DFT results

At the PBEsol level, SrNiBr₆ (space group R3̄) shows an effective mass of electrons of 1.42 m0. At the BEEF-vdW level, Au₅In₂Sn₂ (space group P3̄m1) (at 0.5 GPa) shows a volume of 23.8 A^3/atom.